DFT results

Q: What does r2SCAN meta-GGA give for MgPb$_4$Se$_5$ (R$\bar{3}$m, rhombohedral)?
A: The hole effective mass (harmonic mean over directions) is 0.163 m_0.

Q: What does mBEEF give for ZnCa$_3$O$_4$ (Pm, monoclinic) (remark: doubtful)?
A: The hole effective mass (harmonic mean over directions) is 1.760 m_0.

Q: What does r2SCAN meta-GGA give for Zn$_2$CdBe$_2$Te$_5$ (I$\bar{4}$m2, tetragonal)?
A: The hole effective mass (harmonic mean over directions) is 0.298 m_0.

Task: estimate the r2SCAN meta-GGA result for LiTiPdAl (F-43m).
Answer: hole effective mass (harmonic mean over directions) 1.052 m_0

Q: What does PBEsol+SOC give for AlNaS$_2$ (I$\bar{4}$2d, tetragonal)?
A: The hole effective mass (harmonic mean over directions) is 0.749 m_0.

Q: What does EV93 give for SnBe$_2$GeP$_4$ (I$\bar{4}$, tetragonal)?
A: The hole effective mass (harmonic mean over directions) is 0.273 m_0.

Q: What does r2SCAN+D3(BJ) give for InGeAsS (P3m1)?
A: The hole effective mass (harmonic mean over directions) is 0.310 m_0.

Task: estimate the DFT-LDA result for SnSi2Ge3N8 (Pm).
Answer: hole effective mass (harmonic mean over directions) 1.210 m_0 and excess enthalpy over a mechanical mixture of Pm SnSi$_5$N$_8$ and Pm SnGe$_5$N$_8$ -5.331 meV/atom

Task: estimate the r2SCAN+SOC result for Ga$_2$S$_2$Te (Cc, monoclinic).
Answer: hole effective mass (harmonic mean over directions) 0.635 m_0

Q: What does LAK give for CdMgO$_2$ (R3m, rhombohedral) (remark: doubtful)?
A: The hole effective mass (harmonic mean over directions) is 0.862 m_0.

Q: What does AM05+U+SOC give for H4CrO2Br2 (C2/m) (remark: doubtful)?
A: The hole effective mass (harmonic mean over directions) is 1.784 m_0.

Q: What does r2SCAN+D3(BJ) give for CoAsO$_4$ (C2/m, monoclinic) (remark: doubtful)?
A: The hole effective mass (harmonic mean over directions) is 4.154 m_0.

Task: estimate the mTASK result for Li6AgAuO2 (P-6m2).
Answer: hole effective mass (harmonic mean over directions) 0.258 m_0

Task: estimate the r2SCAN meta-GGA result for Mg4P2O (I4/mmm).
Answer: hole effective mass (harmonic mean over directions) 0.589 m_0

Task: estimate the DFT (PBEsol) result for K$_2$RbGd$_3$S$_6$ (C2/m, monoclinic).
Answer: hole effective mass (harmonic mean over directions) 0.489 m_0, isotropic shear modulus μ (Hill approximation) 27.70 GPa, isotropic Young's modulus in the Voigt–Reuss–Hill (VRH) scheme 68.93 GPa, highest spin moment of any atom 6.926 μ_B, Poisson's ratio (Hill) 0.244 and v$_L$ (polycrystal) 4.319 km/s

Task: estimate the DFT (PBEsol) result for LaLu3S8 (P1).
Answer: hole effective mass (harmonic mean over directions) 1.050 m_0, isotropic shear modulus μ (Hill approximation) 28.91 GPa, isotropic Young's modulus in the Voigt–Reuss–Hill (VRH) scheme 77.03 GPa, Poisson's ratio (Hill) 0.332 and v$_L$ (polycrystal) 4.463 km/s